Relaxed structures from a DFT study of Zn on Ge's site at the perfect screw dislocation in Ge (Fd-3m)

They can include metastable forms and reference structures, such as a clean host or a free molecule. Learned potentials proposed many of the starting structures, and made any amorphous part.

The defect in the dipole's cell (Ge575Zn), relaxed in r2SCAN:
576
Lattice="21.2816 -19.7002 2.0054 20.7081 19.7002 -2.014 0 0 16.0607" pbc="T T T"
Ge 30.18 10.239 -0.993
Ge 27.843 9.472 -0.767
Ge 13.866 6.908 -0.661
Ge 13.87 9.369 -0.73
Ge 25.528 6.191 -0.556
Ge 16.186 10.214 -0.59
Ge 23.177 10.287 -0.565
Ge 16.183 12.679 -0.56
Ge 25.488 13.59 -0.604
Ge 18.555 6.142 -0.489
Ge 20.87 6.985 -0.477
Ge 20.858 9.445 -0.525
Ge 23.166 12.749 -0.516
Ge 18.499 13.516 -0.479
Ge 18.588 3.682 -0.34
Ge 18.472 15.977 -0.346
Ge 20.78 16.828 -0.318
Ge 20.713 19.284 -0.062
Ge 16.448 0.38 -0.031
Ge 40.803 0.41 -0.004
Ge 14.19 -0.474 0.052
Ge 5.836 0.472 0.086
Ge 30.075 0.533 0.281
Ge 25.749 -3.667 0.411
Ge 14.116 -2.94 0.378
Ge 5.714 2.921 0.374
Ge 35.986 3.599 0.381
Ge 28.065 -2.822 0.553
Ge 8.047 3.672 0.631
Ge 11.836 -3.878 0.672
Zn 33.744 2.744 0.686
Ge 8.045 6.152 0.732
Ge 11.828 -6.3 0.754
Ge 30.459 -6.966 0.866
Ge 31.371 6.944 0.901
Ge 10.358 9.424 1.007
Ge 31.365 9.412 0.961
Ge 9.476 -6.996 1.091
Ge 10.36 6.955 1.089
Ge 32.774 -6.159 1.219
Ge 29.011 6.264 1.226
Ge 12.695 10.199 1.231
Ge 32.767 -3.674 1.311
Ge 29.001 3.842 1.313
Ge 26.682 10.286 1.291
Ge 26.675 12.755 1.35
Ge 7.064 -2.776 1.442
Ge 12.753 2.8 1.404
Ge 15.05 6.11 1.395
Ge 17.361 9.409 1.435
Ge 24.353 9.47 1.425
Ge 15.003 13.506 1.426
Ge 22.045 6.169 1.539
Ge 17.37 6.946 1.49
Ge 24.362 7.01 1.461
Ge 19.679 10.248 1.481
Ge 19.667 12.708 1.522
Ge 21.982 13.549 1.516
Ge 4.748 -3.641 1.563
Ge 35.087 -2.883 1.553
Ge 26.715 2.917 1.595
Ge 15.072 3.646 1.551
Ge 10.754 -0.568 1.677
Ge 19.763 2.859 1.703
Ge 22.07 3.708 1.681
Ge 21.948 16.007 1.658
Ge 34.947 -0.4 1.809
Ge 26.636 0.454 1.917
Ge 17.541 -0.453 2.038
Ge 24.378 -0.399 1.997
Ge 2.289 0.442 1.985
Ge 12.971 0.37 1.966
Ge 19.842 0.403 1.985
Ge 37.286 0.404 1.964
Ge 6.973 -0.34 2.116
Ge 20.036 -16.833 2.271
Ge 22.343 -15.982 2.294
Ge 22.236 -3.697 2.305
Ge 17.595 -2.912 2.281
Ge 24.541 -2.844 2.348
Ge 37.255 2.86 2.324
Ge 22.321 -13.524 2.434
Ge 19.958 -6.997 2.442
Ge 15.288 -3.757 2.387
Ge 4.543 3.742 2.387
Ge 17.659 -12.754 2.48
Ge 24.635 -12.684 2.511
Ge 17.657 -10.297 2.535
Ge 24.634 -10.223 2.545
Ge 19.971 -9.454 2.487
Ge 15.301 -6.217 2.528
Ge 22.27 -6.153 2.451
Ge 15.366 -13.64 2.585
Ge 26.954 -6.921 2.619
Ge 10.625 -2.895 2.618
Ge 32.506 3.644 2.635
Ge 12.988 -9.507 2.743
Ge 26.95 -9.379 2.685
Ge 12.99 -7.053 2.748
Ge 29.307 -3.65 2.689
Ge 29.291 -6.123 2.812
Ge 9.201 3.008 2.764
Ge 30.095 0.616 2.932
Ge 32.531 6.092 2.86
Ge 9.103 0.598 3.048
Ge 30.18 10.258 3.025
Ge 33.977 -7.044 3.225
Ge 8.301 -6.135 3.168
Ge 11.549 6.117 3.168
Ge 8.315 -3.659 3.285
Ge 31.617 -2.88 3.345
Ge 30.199 3.025 3.264
Ge 11.553 3.644 3.315
Ge 27.852 7.013 3.292
Ge 13.863 9.404 3.292
Ge 27.848 9.474 3.279
Ge 13.872 6.936 3.36
Ge 16.186 10.225 3.422
Ge 23.174 10.278 3.447
Ge 16.175 12.691 3.449
Ge 25.485 13.576 3.397
Ge 18.547 6.134 3.522
Ge 25.528 6.198 3.467
Ge 20.865 6.978 3.534
Ge 20.855 9.438 3.486
Ge 23.165 12.739 3.495
Ge 18.492 13.525 3.534
Ge 36.269 -3.722 3.562
Ge 3.544 -2.836 3.631
Ge 16.264 2.82 3.618
Ge 25.544 3.74 3.597
Ge 38.581 -2.896 3.679
Ge 23.239 2.893 3.712
Ge 18.577 3.672 3.67
Ge 18.465 15.988 3.671
Ge 20.773 16.832 3.7
Ge 38.525 -0.434 3.917
Ge 27.975 -0.338 3.868
Ge 3.378 -0.391 3.982
Ge 21.005 -0.421 4.024
Ge 16.31 0.371 3.992
Ge 23.289 0.438 3.993
Ge 33.959 0.408 3.987
Ge 40.831 0.41 3.981
Ge 20.691 19.286 3.98
Ge 13.99 -0.489 4.101
Ge 5.636 0.459 4.067
Ge 23.52 -16.805 4.274
Ge 18.865 -16.021 4.318
Ge 18.764 -3.731 4.306
Ge 21.069 -2.876 4.281
Ge 31.754 -0.555 4.289
Ge 18.789 -6.19 4.443
Ge 25.743 -3.641 4.422
Ge 14.112 -2.94 4.391
Ge 5.712 2.923 4.39
Ge 36.05 3.642 4.408
Ge 18.84 -13.561 4.463
Ge 25.808 -13.501 4.521
Ge 21.153 -12.716 4.454
Ge 21.145 -10.256 4.496
Ge 23.462 -9.414 4.538
Ge 16.476 -7.032 4.524
Ge 23.454 -6.952 4.484
Ge 28.058 -2.774 4.537
Ge 14.156 -12.805 4.622
Ge 16.478 -9.493 4.556
Ge 25.773 -6.107 4.58
Ge 11.78 -3.692 4.647
Ge 33.712 2.834 4.571
Ge 28.129 -12.685 4.695
Ge 14.166 -10.346 4.701
Ge 28.129 -10.228 4.709
Ge 7.991 3.86 4.685
Ge 11.783 -6.173 4.754
Ge 8.001 6.28 4.763
Ge 30.465 -6.983 4.887
Ge 31.353 6.968 4.906
Ge 30.457 -9.444 4.963
Ge 10.363 9.43 5.023
Ge 31.354 9.426 4.983
Ge 9.468 -6.974 5.115
Ge 10.356 6.969 5.098
Ge 32.818 -6.289 5.219
Ge 32.827 -3.866 5.291
Ge 29.041 6.153 5.259
Ge 12.691 10.215 5.275
Ge 26.662 10.312 5.304
Ge 7.075 -2.819 5.422
Ge 29.023 3.673 5.365
Ge 15.05 6.094 5.407
Ge 17.361 9.407 5.446
Ge 24.346 9.471 5.442
Ge 26.659 12.769 5.37
Ge 12.765 2.761 5.452
Ge 17.369 6.941 5.504
Ge 24.352 7.011 5.478
Ge 19.682 10.247 5.493
Ge 19.671 12.71 5.532
Ge 15.011 13.492 5.456
Ge 21.989 13.553 5.526
Ge 4.755 -3.663 5.563
Ge 35.104 -2.924 5.579
Ge 26.699 2.921 5.621
Ge 15.081 3.625 5.57
Ge 22.036 6.173 5.553
Ge 9.072 0.55 5.691
Ge 19.755 2.861 5.715
Ge 22.061 3.714 5.693
Ge 21.958 16.014 5.668
Ge 35.179 -0.457 5.9
Ge 26.831 0.472 5.895
Ge 17.537 -0.455 6.004
Ge 6.856 -0.389 5.98
Ge 24.513 -0.39 6.006
Ge 19.82 0.404 5.973
Ge 37.439 0.383 5.993
Ge 12.854 0.325 6.13
Ge 2.286 0.439 6.053
Ge 20.051 -16.837 6.283
Ge 22.357 -15.99 6.308
Ge 22.247 -3.688 6.324
Ge 17.587 -2.911 6.287
Ge 37.268 2.827 6.349
Ge 22.33 -13.531 6.448
Ge 15.283 -3.76 6.405
Ge 24.559 -2.836 6.374
Ge 4.544 3.741 6.401
Ge 17.655 -12.757 6.494
Ge 24.644 -12.689 6.527
Ge 17.652 -10.297 6.549
Ge 19.968 -9.453 6.504
Ge 19.96 -6.994 6.461
Ge 15.301 -6.219 6.535
Ge 22.276 -6.148 6.468
Ge 15.337 -13.597 6.599
Ge 24.634 -10.231 6.56
Ge 26.949 -6.95 6.627
Ge 9.202 2.875 6.631
Ge 12.98 -9.502 6.725
Ge 26.959 -9.415 6.693
Ge 12.981 -7.041 6.712
Ge 29.268 -3.659 6.671
Ge 32.507 3.639 6.719
Ge 29.272 -6.13 6.818
Ge 10.628 -3.024 6.78
Ge 32.521 6.113 6.849
Ge 31.718 -0.608 6.932
Ge 30.172 10.257 7.043
Ge 10.724 -0.613 7.064
Ge 8.28 -6.13 7.194
Ge 31.62 -3.018 7.216
Ge 11.529 6.111 7.175
Ge 33.973 -7.027 7.291
Ge 8.276 -3.659 7.335
Ge 11.512 3.637 7.298
Ge 27.836 7.03 7.262
Ge 13.871 9.366 7.299
Ge 27.838 9.481 7.267
Ge 30.195 2.883 7.386
Ge 13.867 6.906 7.368
Ge 16.187 10.21 7.438
Ge 25.489 13.59 7.426
Ge 18.554 6.144 7.54
Ge 25.523 6.195 7.477
Ge 20.858 9.447 7.505
Ge 23.177 10.288 7.465
Ge 16.186 12.672 7.468
Ge 23.166 12.75 7.514
Ge 18.5 13.513 7.55
Ge 36.276 -3.749 7.584
Ge 3.566 -2.84 7.635
Ge 16.283 2.829 7.645
Ge 25.53 3.738 7.622
Ge 20.87 6.986 7.553
Ge 38.58 -2.903 7.708
Ge 23.225 2.892 7.721
Ge 18.588 3.684 7.69
Ge 18.475 15.973 7.686
Ge 20.781 16.826 7.711
Ge 33.85 0.329 7.858
Ge 3.518 -0.391 8.004
Ge 20.981 -0.421 8.012
Ge 27.851 -0.388 8.028
Ge 38.528 -0.449 7.994
Ge 16.448 0.381 8
Ge 23.283 0.435 7.959
Ge 40.811 0.407 8.025
Ge 20.716 19.281 7.97
Ge 14.19 -0.473 8.082
Ge 5.838 0.47 8.116
Ge 23.518 -16.804 8.302
Ge 18.867 -16.02 8.322
Ge 18.756 -3.726 8.317
Ge 21.062 -2.875 8.292
Ge 30.067 0.554 8.313
Ge 25.75 -3.664 8.44
Ge 14.116 -2.938 8.408
Ge 5.717 2.92 8.404
Ge 36.072 3.62 8.426
Ge 18.84 -13.562 8.474
Ge 25.81 -13.5 8.546
Ge 21.153 -12.719 8.463
Ge 21.143 -10.261 8.509
Ge 16.466 -7.031 8.539
Ge 23.451 -6.96 8.5
Ge 18.781 -6.187 8.457
Ge 14.147 -12.78 8.649
Ge 16.473 -9.492 8.573
Ge 23.46 -9.419 8.551
Ge 25.77 -6.125 8.592
Ge 28.068 -2.817 8.583
Ge 33.757 2.756 8.561
Ge 14.147 -10.311 8.714
Ge 11.836 -3.877 8.702
Ge 8.049 3.671 8.66
Ge 28.123 -12.664 8.762
Ge 28.125 -10.211 8.754
Ge 11.828 -6.298 8.784
Ge 8.046 6.15 8.762
Ge 30.459 -6.97 8.896
Ge 31.353 6.966 8.926
Ge 30.461 -9.437 8.978
Ge 10.358 9.421 9.037
Ge 31.361 9.428 8.997
Ge 9.473 -6.985 9.126
Ge 10.36 6.953 9.119
Ge 32.774 -6.167 9.248
Ge 32.773 -3.688 9.348
Ge 28.99 3.856 9.335
Ge 28.999 6.276 9.258
Ge 12.695 10.194 9.26
Ge 26.68 10.29 9.325
Ge 12.753 2.8 9.435
Ge 15.051 6.111 9.426
Ge 26.674 12.758 9.383
Ge 7.065 -2.778 9.473
Ge 17.37 6.947 9.521
Ge 24.361 7.013 9.495
Ge 17.361 9.409 9.467
Ge 24.351 9.473 9.457
Ge 19.679 10.248 9.511
Ge 15.01 13.482 9.462
Ge 21.982 13.549 9.547
Ge 4.748 -3.642 9.593
Ge 35.106 -2.938 9.597
Ge 26.709 2.919 9.627
Ge 15.071 3.647 9.582
Ge 22.044 6.17 9.571
Ge 19.667 12.707 9.554
Ge 10.754 -0.568 9.708
Ge 19.761 2.86 9.736
Ge 22.068 3.709 9.715
Ge 21.947 16.007 9.691
Ge 34.986 -0.491 9.886
Ge 26.635 0.455 9.946
Ge 24.377 -0.399 10.027
Ge 2.291 0.441 10.015
Ge 12.971 0.371 9.997
Ge 19.842 0.404 10.015
Ge 37.302 0.374 10.005
Ge 17.541 -0.452 10.069
Ge 6.973 -0.341 10.147
Ge 20.037 -16.837 10.3
Ge 22.344 -15.983 10.323
Ge 22.235 -3.699 10.334
Ge 17.596 -2.91 10.311
Ge 15.288 -3.755 10.417
Ge 24.54 -2.845 10.378
Ge 37.257 2.822 10.386
Ge 4.545 3.741 10.415
Ge 22.32 -13.525 10.464
Ge 17.655 -12.769 10.509
Ge 24.635 -12.685 10.541
Ge 19.964 -9.462 10.517
Ge 19.954 -7.002 10.472
Ge 22.268 -6.157 10.481
Ge 15.334 -13.611 10.606
Ge 17.647 -10.306 10.563
Ge 24.632 -10.225 10.575
Ge 26.953 -6.924 10.649
Ge 15.302 -6.215 10.559
Ge 10.625 -2.896 10.649
Ge 26.949 -9.381 10.715
Ge 29.306 -3.656 10.717
Ge 32.549 3.628 10.693
Ge 12.988 -9.502 10.774
Ge 12.99 -7.05 10.778
Ge 29.289 -6.128 10.84
Ge 9.201 3.008 10.795
Ge 32.551 6.097 10.855
Ge 30.099 0.588 10.954
Ge 9.102 0.598 11.079
Ge 30.184 10.251 11.066
Ge 8.301 -6.133 11.204
Ge 11.548 6.117 11.199
Ge 33.977 -7.052 11.255
Ge 8.315 -3.657 11.32
Ge 30.2 2.996 11.255
Ge 11.553 3.644 11.347
Ge 27.855 7.016 11.331
Ge 13.862 9.403 11.323
Ge 27.849 9.476 11.313
Ge 31.616 -2.895 11.374
Ge 13.872 6.935 11.391
Ge 25.484 13.578 11.43
Ge 25.529 6.198 11.501
Ge 20.854 9.439 11.518
Ge 16.187 10.221 11.458
Ge 23.173 10.279 11.479
Ge 16.177 12.683 11.488
Ge 23.164 12.74 11.527
Ge 36.28 -3.76 11.601
Ge 16.262 2.82 11.649
Ge 25.549 3.74 11.632
Ge 18.546 6.135 11.554
Ge 20.864 6.978 11.565
Ge 18.493 13.522 11.568
Ge 38.584 -2.907 11.714
Ge 3.544 -2.836 11.662
Ge 23.24 2.892 11.745
Ge 18.574 3.673 11.702
Ge 18.466 15.982 11.707
Ge 20.772 16.831 11.733
Ge 27.971 -0.345 11.898
Ge 3.377 -0.391 12.014
Ge 38.531 -0.448 11.964
Ge 16.309 0.372 12.022
Ge 23.29 0.438 12.024
Ge 33.969 0.356 12.014
Ge 40.833 0.405 12.013
Ge 20.69 19.285 12.015
Ge 13.989 -0.489 12.132
Ge 21.006 -0.42 12.054
Ge 5.636 0.459 12.098
Ge 23.523 -16.806 12.302
Ge 18.862 -16.03 12.344
Ge 18.765 -3.731 12.336
Ge 21.071 -2.877 12.311
Ge 31.75 -0.579 12.322
Ge 14.112 -2.94 12.422
Ge 5.711 2.923 12.421
Ge 18.831 -13.569 12.496
Ge 21.147 -12.722 12.483
Ge 21.14 -10.261 12.527
Ge 23.451 -6.956 12.514
Ge 18.79 -6.191 12.474
Ge 25.741 -3.644 12.451
Ge 36.072 3.626 12.464
Ge 25.807 -13.503 12.551
Ge 16.48 -9.494 12.589
Ge 23.458 -9.418 12.567
Ge 16.476 -7.032 12.553
Ge 25.77 -6.112 12.61
Ge 28.056 -2.783 12.566
Ge 33.753 2.777 12.604
Ge 14.17 -12.798 12.667
Ge 28.128 -12.687 12.725
Ge 14.166 -10.339 12.733
Ge 28.127 -10.23 12.739
Ge 11.78 -3.692 12.679
Ge 7.991 3.859 12.716
Ge 11.784 -6.174 12.787
Ge 8 6.28 12.794
Ge 30.461 -6.987 12.918
Ge 31.38 6.914 12.947
Ge 30.456 -9.447 12.992
Ge 31.369 9.393 13.013
Ge 10.355 6.97 13.129
Ge 10.362 9.432 13.054
Ge 9.471 -6.977 13.152
Ge 32.815 -6.299 13.248
Ge 32.824 -3.878 13.323
Ge 29.054 6.14 13.29
Ge 12.691 10.215 13.306
Ge 26.663 10.311 13.338
Ge 29.066 3.663 13.395
Ge 15.049 6.095 13.439
Ge 26.658 12.768 13.401
Ge 7.074 -2.817 13.454
Ge 12.764 2.762 13.483
Ge 17.369 6.941 13.537
Ge 24.352 7.011 13.51
Ge 17.361 9.406 13.481
Ge 24.346 9.471 13.472
Ge 19.681 10.246 13.525
Ge 15.007 13.496 13.491
Ge 4.754 -3.661 13.595
Ge 35.107 -2.947 13.603
Ge 26.721 2.916 13.648
Ge 15.08 3.625 13.602
Ge 22.036 6.172 13.584
Ge 19.671 12.708 13.565
Ge 21.989 13.553 13.559
Ge 9.071 0.55 13.722
Ge 19.754 2.86 13.745
Ge 22.061 3.714 13.724
Ge 21.958 16.014 13.7
Ge 35.174 -0.491 13.944
Ge 26.836 0.468 13.93
Ge 17.536 -0.456 14.034
Ge 6.855 -0.388 14.012
Ge 24.515 -0.391 14.036
Ge 19.819 0.404 14.003
Ge 37.427 0.388 14.024
Ge 2.284 0.438 14.084
Ge 12.854 0.325 14.162
Ge 20.051 -16.842 14.312
Ge 22.355 -15.994 14.332
Ge 17.587 -2.912 14.317
Ge 15.282 -3.762 14.435
Ge 22.248 -3.689 14.354
Ge 24.56 -2.838 14.405
Ge 37.276 2.833 14.424
Ge 4.54 3.741 14.431
Ge 22.326 -13.535 14.477
Ge 17.654 -12.762 14.531
Ge 19.968 -9.456 14.535
Ge 19.96 -6.995 14.492
Ge 22.276 -6.15 14.499
Ge 15.337 -13.61 14.644
Ge 24.64 -12.693 14.555
Ge 17.651 -10.301 14.583
Ge 24.63 -10.236 14.589
Ge 15.301 -6.222 14.565
Ge 26.954 -9.422 14.723
Ge 12.981 -7.043 14.744
Ge 26.943 -6.959 14.657
Ge 29.255 -3.676 14.699
Ge 9.2 2.875 14.663
Ge 12.984 -9.507 14.762
Ge 29.262 -6.142 14.848
Ge 10.627 -3.024 14.811
Ge 32.569 3.52 14.772
Ge 32.549 6.027 14.902
Ge 31.727 -0.639 14.952
Ge 10.724 -0.613 15.095
Ge 8.281 -6.131 15.226
Ge 31.598 -3.04 15.239
Ge 11.528 6.112 15.206
Ge 33.97 -7.025 15.323
Ge 11.511 3.637 15.329
Ge 27.845 7.02 15.294
Ge 8.276 -3.659 15.366
Ge 30.222 2.859 15.431
Ge 36.269 -3.739 15.621
Ge 25.542 3.734 15.648
Ge 38.577 -2.899 15.74
Ge 3.565 -2.839 15.667
Ge 16.282 2.828 15.675
Ge 23.232 2.891 15.748
Ge 33.813 0.425 15.782
Ge 3.517 -0.39 16.036
Ge 20.982 -0.421 16.042
Ge 38.518 -0.444 16.024
Ge 23.284 0.434 15.99
Ge 27.855 -0.394 16.064
Ge 23.514 -16.804 16.331
Ge 18.869 -16.024 16.348
Ge 18.756 -3.727 16.347
Ge 21.062 -2.876 16.322
Ge 18.841 -13.566 16.511
Ge 21.153 -12.72 16.492
Ge 21.144 -10.262 16.54
Ge 23.45 -6.962 16.531
Ge 18.781 -6.188 16.488
Ge 25.809 -13.5 16.576
Ge 16.474 -9.495 16.607
Ge 23.459 -9.42 16.581
Ge 16.466 -7.033 16.57
Ge 25.769 -6.128 16.623
Ge 14.152 -12.798 16.7
Ge 14.151 -10.324 16.749
Ge 28.122 -12.664 16.792
Ge 28.125 -10.21 16.785
Ge 30.461 -9.435 17.009
